crystal; symmetry; case; theory; calculated band-gap energy [eV]; experimental value
intermetallic TaRuCoGa; F-43m; (111) in-plane biaxial strain of +2%, no out-of-plane cell relaxation; HISS; 0.00; -
HgCl2 (mercury dichloride); Pnma; -; rev-vdW-DF2; 2.64; band gap = 4.4 eV
Cd3MgZn2Se5Te; Cm; -; r2SCAN meta-GGA; 1.42; -
vanadium tin telluride (VSn4Te10); P-3m1; -; HSE06+D3(BJ); 0.00; -
GeSiO4; Fdd2; -; GLLB-SC; 7.84; -
orthorhombic palladium monogermanide; -; P = 5 GPa; vdW-DF; 0.00; -
MnSe (manganese monoselenide); P-3m1; -; TPSSh; 1.99; MnSe (NaCl type, Fm-3m): band gap = 2.5 eV
YCuSTe; P21/c; +2.25% shear strain between [010] and [100]; HSE06 hybrid DFT; 1.18; -